Simulation summary

r2SCAN+rVV10 run on otherwise Cl-saturated Si(001)(2×1), reaction GaCl3(g) → GaCl2* + Cl* (dissociative adsorption) at the two atoms of one dimer (bare Si and bare Si), lateral cell area of 2.36 nm² (remark: the saddle may be that of another motion) finished: TS distance between the Ga and Si atoms that become bonded = 4.13 Å, TS distance between the Cl and Si atoms that become bonded = 2.47 Å, R(Ga-Cl) in the transition-state geometry, bond broken = 2.19 Å, νi(TS), lower bound = 25 1/cm